First-principles data

At the HSE06 on r²SCAN geometries level, a Zn atom (bonded to 4 O; 3.25 Å from the defect) at an O vacancy (charge 0; the missing O was bonded to 2 In and 1 Ga; nearest metals Ga at 1.9 Å, In at 1.9 Å, In at 2.4 Å, Zn at 3.3 Å and Zn at 3.4 Å) in a-InGaZnO₄ at a low density of 4.75 g/cm³ (remark: such values missed their lab check; a learned potential made the glass; the structure isn't a minimum in HSE06) shows a ⁶⁷Zn C_Q of 39.3 MHz.